According to DFT (LDA), Y4CoNi3Sn2 in Cm (-1.5% biaxial strain in the (010) plane) has a density of states within about 0.2 eV of the Fermi level of 0.711 states/eV per atom. At the MN12-SX level, Al2NAs in Pmma (using the Al2NP cell parameters) shows a calculated smallest direct gap of 1.087 eV. At the DFT-HSE06 level, RuIrAg3Al5 in Cm (using the RuIrCu3Al5 cell parameters) shows a density of states within about 0.2 eV of the Fermi level of 0.225 states/eV per atom. At the DFT-PBEsol level, TeSe in Fm-3m shows a bulk modulus of 70 GPa. According to DFT-r2SCAN, Ca2N2S in C2/c (at a pressure of 2 GPa) has a lattice constant a of 13.61 Å, a lattice constant b of 3.869 Å, a lattice constant c of 6.679 Å, a density of 2.749 g/cm³, a mean distance to the nearest neighbour of 1.983 Å and a shortest distance from N to its first shell of neighbours of 1.240 Å. According to PET-MAD-S 1.6 (machine-learned potential), NbV2Sb in Cmcm has a lowest optical phonon at the zone centre (negative if imaginary) of -43.10 cm⁻¹. According to DFT-PBEsol, Nb2Re2STe7 in P3m1 (remark: doubtful: it includes the strain energy of another functional's geometry) has a formation energy of -0.1 eV/atom. According to EAM (force field), Pd3Fe in P63/mmc has a shear modulus (Hill average) of 53.12 GPa, a Young's modulus (Hill average) of 145.8 GPa, an elastic constant C11 of 285.2 GPa, an elastic constant C12 of 169.8 GPa, an elastic constant C13 of 132.1 GPa and an elastic constant C33 of 281.3 GPa.